Computed values

Crystal, Case, Method, Mean bond length from V to the ligand's phenolic O [Å], Average V–O(oxo) bond length [Å], Mean V–OH bond distance [Å], H-bond count with outer waters (solute as donor), "Hydrogen-bond number N_HB (donor: outer waters, acceptor: solute)"
[VO(C6H5O2)(OH)2](aq), "tetrahedral, singlet, ligand bound by 1 phenolic O, protonated at phenolic O; ligand, in any protonation state: catecholate", B3LYP-D4/C-PCM with 12 explicit outer waters, 1.793, 1.591, 1.752, 3, 4